Calculated properties

Within PBEsol+U, EuHCl (space group P4/nmm) (-1% uniaxial strain along [110]) is found to have a magnetic moment of 2.33 Bohr magnetons per atom. trigonal BeCdPb2S4 (space group P3m1) was studied in DFT-PBEsol, where its heat of formation equals -0.46 eV per atom. Within hybrid DFT (HSE06), tetragonal Lu5Se4P (space group I4/mmm) is found to have a heat of formation of -1.78 eV per atom. Within r2SCAN+D3(BJ), orthorhombic W6NbTaS12Se4 (space group Imm2) is found to have a density of electronic states g(E) within roughly 0.4 eV on either side of the Fermi level of 0.200 states/eV per atom. monoclinic TaLi2O3 (space group C2/m) (C2/m-ordered) was studied in DFT (LDA) (remark: doubtful: the gap is so narrow that the bands may be inverted), where its orientationally averaged effective hole mass (harmonic average) equals 1.489 m_e. trigonal RhNaRbF6 (space group P312) was studied in HISS, where its lowest zone-center optical phonon frequency (negative if imaginary) equals -240.9 1/cm. Within rVV10, monoclinic C12H12Se4 (space group C2/m) (at a pressure of 4.5 GPa) (remark: doubtful) is found to have an orientationally averaged effective hole mass (harmonic average) of 0.940 m_e. Within r2SCAN+rVV10, rhombohedral Ni3Co3Ru (space group R3m) is found to have a spin polarization P close to the Fermi level of -54.68 % and a largest single-site spin moment (m_max) of 2.000 μB.